Simulation summary

We ran DFT (r2SCAN) on an O atom (bonded to 1 In and 3 Zn; 3.90 Å from the defect) at an O vacancy holding one H (charge -1; as H on metal; the missing O was bonded to 2 In and 2 Zn; nearest metals Zn at 1.8 Å, In at 2.1 Å, Zn at 2.1 Å, In at 2.4 Å and Ga at 3.3 Å) in amorphous InGaZnO$_{4}$ quenched at 270 K/ps (remark: not checked against measurements; a learned potential made the glass; it may ionize in a larger cell; metals trap two of the electrons, and in HSE06 such forms are almost never as stable as charge +1; without the cell's charged background, about 0.2 eV higher per unit of positive charge; with the core hole its sign may differ) and found that its initial-state contribution to the O 1s binding energy shift from the average over O atoms in the defect-free film is -0.07 eV and its initial-state contribution to the O 1s binding energy shift, referenced to the same atom with no defect present is -0.20 eV.